H interstitial in amorphous In-Ga-Zn-O (In:Ga:Zn = 3:1:1); HISS (remark: a learned potential made the glass; not checked against measurements; some of its traps are shallow in r2SCAN, and may ionise in a larger cell); standard deviation over sites of the transition level (+1/-1): 0.22 eV; standard deviation over sites of the transition level (+1/-1, after any downhill hop at each charge): 0.22 eV
BCl3 adsorbed on fluorinated bixbyite Y2O3(111), with 3.1 bridging F per nm², coverage 0.52 per nm², intact; r2SCAN+rVV10; net Bader charge on the adsorbate: -0.02 e; vacuum level shift on adsorption: 0.57 eV